{"compound": "PtSeS", "space_group": "P63mc", "method": "r²SCAN+D4", "sliding energy barrier [meV Å⁻²]": 2.34}
{"compound": "HgGa₂SeS₃", "space_group": "P2, no. 3", "method": "optB86b-vdW", "magnetization M [μ_B/atom]": 0.00}
{"compound": "intermetallic NdNiAl", "space_group": "Pnma, no. 62", "method": "r²SCAN", "density ρ [g/cm^3]": 6.62, "ΔE vs. competing phases [meV per atom]": 0, "electronic density of states at the Fermi level N(EF) [per eV per atom]": 0.41}
{"compound": "threefold-coordinated oxygen vacancy in polar HfO₂ at Δμ(O) = −1.5 eV", "method": "r²SCAN (Freysoldt)", "lattice relaxation energy for the first electron [eV]": 1.04, "effective electron correlation energy U [eV]": 0.528, "binding energy Eb [eV]": 0.000}
{"compound": "rhodium platinum germanide (RhPtGe)", "space_group": "Pnma, no. 62", "method": "r²SCAN", "ΔHf [eV per atom]": -0.51}
{"compound": "Al2O3: the α-Al2O3(0001) surface with 2 F and 2 H added, structure 90a8a5", "method": "PBEsol", "E_rel (start = 0) [eV]": 0.27}
{"compound": "Rh(111) surface under +1% strain", "method": "RPBE with the computational hydrogen electrode", "overpotential for O₂ reduction [V]": 1.15}
{"compound": "GdNiGa4", "space_group": "Cmcm", "method": "r²SCAN", "ΔHf [eV per atom]": -0.56}
{"compound": "cesium lithium lead chloride (CsLi₄Pb₂Cl₁₃)", "space_group": "P1, no. 1", "method": "r²SCAN+rVV10", "density ρ [g/cm^3]": 3.50, "crystal binding energy relative to isolated atoms [eV per atom]": 3.08}
{"compound": "lanthanum osmium silicide (LaOsSi)", "space_group": "P4/nmm, no. 129", "method": "r²SCAN", "ΔHf [eV per atom]": -0.71}
{"compound": "marcasite-type OsP2", "space_group": "Pnnm", "method": "HSE06", "HSE06 bulk modulus [GPa]": 237, "shear modulus (HSE06) [GPa]": 179, "HSE06 Young's modulus [GPa]": 430}
{"compound": "InCrO₄Cl", "space_group": "P4/n, no. 85", "method": "r²SCAN+rVV10", "volume per atom [A^3/atom]": 16.4}